Task: estimate the PBE result for the (110) surface of HfCd (P4/nmm) (8.6 Å film) (remark: doubtful: it includes the strain energy of another functional's geometry).
Answer: E_surf 1.37 J/m²

Task: estimate the PET-OMat-S (machine-learned potential) result for the (11-20) surface of Hg2SeTe (P3m1) (4.4 Å film).
Answer: E_surf 0.05 J/m²

Q: What does LDA give for the (010) surface of ZrGa2-type TiAl2 (18.1 Å film) (remark: doubtful: it includes the strain energy of another functional's geometry)?
A: The E_surf is 1.92 J/m².

Task: estimate the LDA result for the (100) surface of β-Sn (I4_1/amd) (8.9 Å film) (remark: doubtful: it includes the strain energy of another functional's geometry).
Answer: E_surf 0.63 J/m²
When Sn (I41/amd) is measured, the mean surface energy is 0.68 J/m² (at the melting point).